DFT results

Within r2SCAN on r2SCAN+rVV10 geometries, a T-phase (P42/nmc) Hf<sub>0.5</sub>Zr<sub>0.5</sub>O<sub>2</sub> (110) film with 6 layers of metal ions and vacuum on both sides (indexed on a 3.6 × 3.6 × 5.2 Å cell, Hf and Zr in alternate planes, with 1 HF taken up on each face per 26 Å² cell) (remark: not checked against measurements; it may have no barrier to the lower form; only metastable) is found to have a γ<sub>surf</sub> (mean of both faces, relative to the crystal and free HF at 0 K) of 0.5 J/m2, a ΔE vs. bulk m-phase (P21/c) and free HF at 0 K of 238.5 meV per cation and an average adsorption energy E<sub>ads</sub> per HF molecule, referenced to the clean slab (negative if favourable) of -2.396 eV.